{"compound": "BaEuCd2 intermetallic", "space_group": "Fm-3m, No. 225", "method": "DFT-r2SCAN", "shear modulus [GPa]": 14.7, "Young's modulus [GPa]": 37.1}
{"compound": "CsBaBi", "space_group": "F-43m", "method": "r²SCAN+rVV10", "shear modulus [GPa]": 5, "Young's modulus [GPa]": 14}
{"compound": "PdPtAl intermetallic", "space_group": "Pnma, No. 62", "method": "DFT-PBE", "shear modulus [GPa]": 54.2, "Young's modulus [GPa]": 148}
{"compound": "Sc(OH)F2", "space_group": "Pmc2_1, No. 26", "method": "DFT-r2SCAN", "shear modulus [GPa]": 41, "Young's modulus [GPa]": 106}